According to r²SCAN+rVV10, NiSbTe3 in C2/m has a PDOS(E_F) of nickel 3d orbitals per eV per atom of Ni of 0.64, a PDOS(E_F) of antimony 5s orbitals per eV per atom of Sb of 0.042, a PDOS(E_F) of antimony 5p orbitals per eV per atom of Sb of 0.30, a PDOS(E_F) of tellurium 5s orbitals per eV per atom of Te of 0.028 and a PDOS(E_F) of tellurium 5p orbitals per eV per atom of Te of 0.46.
At the DFT-r2SCAN level, the Fe-Sn compound Fe3Sn2 in Pnma shows a PDOS(E_F) of iron 3d orbitals per eV per atom of Fe of 0.54, a PDOS(E_F) of tin 5s orbitals per eV per atom of Sn of 0.033 and a PDOS(E_F) of tin 5p orbitals per eV per atom of Sn of 0.20.
At the DFT-r2SCAN level, the Mn-Fe compound Mn3Fe4 in I4/mmm shows a PDOS(E_F) of manganese 3d orbitals per eV per atom of Mn of 0.43 and a PDOS(E_F) of iron 3d orbitals per eV per atom of Fe of 0.74.
According to DFT-r2SCAN, the Nb-Ni-Cu compound Nb6NiCu in I4/mmm has a PDOS(E_F) of niobium 4d orbitals per eV per atom of Nb of 0.98, a PDOS(E_F) of nickel 3d orbitals per eV per atom of Ni of 0.89 and a PDOS(E_F) of copper 3d orbitals per eV per atom of Cu of 0.21.
At the DFT-r2SCAN level, La2BeSiN in P21/m shows a PDOS(E_F) of lanthanum 5d orbitals per eV per atom of La of 0.99, a PDOS(E_F) of lanthanum 4f orbitals per eV per atom of La of 0.065, a PDOS(E_F) of silicon 3p orbitals per eV per atom of Si of 0.16 and a PDOS(E_F) of nitrogen 2p orbitals per eV per atom of N of 0.072.
According to r²SCAN+rVV10, Hg2AsF6 in C2/m has a PDOS(E_F) of mercury 5d orbitals per eV per atom of Hg of 0.005, a PDOS(E_F) of arsenic 4s orbitals per eV per atom of As of 0.00, a PDOS(E_F) of arsenic 4p orbitals per eV per atom of As of 0.002 and a PDOS(E_F) of fluorine 2p orbitals per eV per atom of F of 0.003.
At the r²SCAN+U level, copper nickel oxide (CuNi2O4) in Fd-3m shows a PDOS(E_F) of copper 3d orbitals per eV per atom of Cu of 1.02, a PDOS(E_F) of nickel 3d orbitals per eV per atom of Ni of 0.45 and a PDOS(E_F) of oxygen 2p orbitals per eV per atom of O of 0.58.
According to DFT-r2SCAN, SrPt2In in Pmma has a PDOS(E_F) of strontium 4d orbitals per eV per atom of Sr of 0.28, a PDOS(E_F) of platinum 5d orbitals per eV per atom of Pt of 0.39, a PDOS(E_F) of indium 5s orbitals per eV per atom of In of 0.058 and a PDOS(E_F) of indium 5p orbitals per eV per atom of In of 0.47.